Calculations on a nanosheet of WMoS2Te2 (space group Pm) (1-layer) with PBE+D3(BJ) yield an average nearest-neighbor distance of 2.529 Å, a vertical height h between the lowest and highest atoms of 3.473 Å, an a of 3.186 Å and a length of lattice vector b of 6.220 Å.